DFT results

CuLi5O4 [C2/m, no. 12], point defect Cd_{Cu}, 1 in 7
functional: hybrid DFT (HSE06)
substitution energy E_sub: 0.97 eV

ZnHg2Te3(0 1 0) [Cc, no. 9], 13.5 Å film
functional: N12
valence band maximum below the vacuum level: 4.70 eV

CsCl-type InRh, point defect Nb_{Rh}, 1 in 16
functional: TPSS
N(E) within ~0.4 eV of E_F: 0.509 states/eV per atom

Zr4CoPt [P4/mcc]
functional: PET-OMat-S (machine-learned potential)
lowest ω_opt(Γ) (< 0 if imaginary): 85.21 1/cm

AlCu3S4 [I-42m, no. 121], point defect Te_{S}, 1 in 16
functional: optB88-vdW
N(E) within ~0.4 eV of E_F: 0.613 states/eV per atom

GaCo6Fe5 [Immm, no. 71], neutral point defect Fe_{Co} (next to 6 Co, 6 Fe and 2 Ga), 24-atom cell
functional: DFT (r2SCAN)
mean outward relaxation of the nearest neighbours around the defect: 0.001 Å
maximum host-atom displacement Δr_max: 0.013 Å

IrSF, Ni substituting for Ir in a sheet, 1 in 12
functional: DFT-PBEsol
remark: doubtful
theoretical largest gap near E_F: 0.825 eV

RhLiRbF6 [P312, no. 149]
functional: DFT (r2SCAN)
remark: doubtful
hole effective mass m_h* harmonically averaged over directions: 7.444 m_e

La2Pt3InGa4 [P-4m2], neutral Ga-on-La antisite, 30-atom cell
functional: DFT (r2SCAN)
N(E) within ~0.4 eV of E_F: 0.501 states/eV per atom

RhZrMg2 [F-43m, no. 216], point defect Sn_{Mg} (next to 4 Mg and 4 Zr), 1 in 16
functional: MS-PBEl
N(E) within ~0.4 eV of E_F: 0.743 states/eV per atom

In4Ni2Mg(10-11) [R-3m, no. 166], 11.1 Å film
functional: DFT-PBEsol
surface energy σ: 0.94 J m-2

LaSrNaF6 [P3, no. 143], point defect O_{F} (next to 8 F, 1 La, 1 Na and 2 Sr), 5.56% O
functional: PBEsol+D3
total magnetization of the cell: 1 μ_B
largest atomic spin magnetic moment: 0.924 μ_B